Formula & System & Method & Remark & Transition-state level on the energy profile, with the gas-phase reactant as zero [eV] & ΔE_a,app (covered − clean), with gas-phase reference states [eV] \\
\hline
MoO2Br2* dissociation to MoOBr2* + O* on H/Mo(321) with 10.8 H atoms/nm² & lateral cell area: 1.11 nm² & r2SCAN+rVV10//rev-vdW-DF2 & the same calculation in rev-vdW-DF2 missed its lab check on clean surfaces' barriers; further bonds break past the saddle & -5.06 & 1.90 \\